Calculated properties

O dangling bond (backed by one Si) with F in place of the O near the interface of SiO2 on Si(001) (model 3), in the amorphous SiO<sub>2</sub>, 5.4 Å away from interface 1 by HSE06 (remark: one site in one model; shallow levels aren't counted) → single stable charge state over the full range of E<sub>F</sub> in the Si gap 0.00 e